Formula	Space group	Method	Lowest Γ-point phonon frequency excluding acoustic modes (imaginary reported as negative) [1/cm]
LiTiNO	Pmmn	MACE-MPA-0+D3(BJ) (machine-learned potential)	93.67